## cubic Ga7Ag in No. 225
DFT (PBEsol) results
remark: doubtful
density of states within about 0.4 eV of the Fermi level: 0.402 states/eV per atom

## In3Se4 in R-3m
DFT-LDA results
density of states within about 0.4 eV of the Fermi level: 0.206 states/eV per atom

## cubic Ru6Hf2C in No. 225
TM results
density of states within about 0.4 eV of the Fermi level: 0.983 states/eV per atom

## rhombohedral WZr3HfC5 in No. 160, Nb_Hf defect, 1 in 4
r2SCAN meta-GGA results
remark: doubtful: the cells may differ in a second way, such as a distortion that only some of them made, so their differences needn't come from the stated change
density of states within about 0.4 eV of the Fermi level: 0.194 states/eV per atom

## fcc Au
DFT (PBEsol) results
remark: doubtful
density of states within about 0.4 eV of the Fermi level: 0.354 states/eV per atom

## MoPt2Si3 in Pmc21, In substituting for Si (next to 1 Mo, 5 Pt and 2 Si), 1 in 12
HSE06 hybrid DFT results
density of states within about 0.4 eV of the Fermi level: 0.155 states/eV per atom

## monoclinic Ga3In3N5As in No. 8
r2SCAN-L results
density of states within about 0.4 eV of the Fermi level: 0.075 states/eV per atom

## tetragonal Nb2Zr2CN in No. 99
DFT-LDA results
density of states within about 0.4 eV of the Fermi level: 0.717 states/eV per atom